Simulation summary

With LAK on r2SCAN geometries, we obtain for an O atom (bonded to 1 In and 2 Zn; 2.94 Å from the defect) at interstitial H (charge -1; as H on metal; nearest metals Zn at 1.7 Å, In at 1.9 Å, In at 3.4 Å, Zn at 3.5 Å and Ga at 3.5 Å) in amorphous InGaZnO4 of low density (4.75 g/cm³) (remark: such values missed their lab check; a learned potential made the glass; usually not the lowest form at this charge; includes a lasting rearrangement of the glass) an electric quadrupole coupling constant C_Q of the O-17 nucleus of 4.54 MHz.